[r²SCAN+rVV10] (110)-cut slab of alpha-PbO2-type TiO2 (Pbcn) with 4 cationic layers and vacuum on both sides, indexed on a 4.5 × 5.5 × 4.9 Å cell, with 2 H2O taken up on each face per 35 Å² cell (remark: not checked against measurements): avg. cation Bader charge, cation layer no. 1 from surface, avg. of both faces = 2.35 e, avg. cation Bader charge, cation layer no. 2 from surface, avg. of both faces = 2.35 e
[r²SCAN+rVV10] unsupported (001) nanosheet comprising 6 cationic layers of t-HfO2 (P42/nmc), indexed on a 3.6 × 3.6 × 5.2 Å cell, with 2 H2O taken up on each face per 25 Å² cell (remark: not checked against measurements; the film left that phase as it relaxed, and what it became depends on the search): avg. cation Bader charge, cation layer no. 1 from surface, avg. of both faces = 2.64 e, avg. cation Bader charge, cation layer no. 2 from surface, avg. of both faces = 2.65 e, avg. cation Bader charge, cation layer no. 3 from surface, avg. of both faces = 2.65 e